LAK ΔSCF on r2SCAN geometries gives a Ga atom (neighbours O at 1.89, 1.95, 1.95 and 2.03 Å; H at 1.62 Å; nearest metal Ga at 2.76 Å; 1.62 Å from the defect) at an O vacancy holding two H (charge 0; as two H on metals; the missing O was bonded to 2 Ga and 2 Zn; nearest metals Ga at 2.2 Å, Ga at 2.4 Å, Zn at 2.5 Å, Zn at 2.6 Å and Ga at 3.6 Å) in amorphous oxide of Ga and Zn in the atomic ratio 2:1 (remark: not checked against measurements; a learned potential made the glass) a core-electron binding energy shift ΔCEBE of Ga 2p from the Ga mean in the defect-free film of -0.65 eV.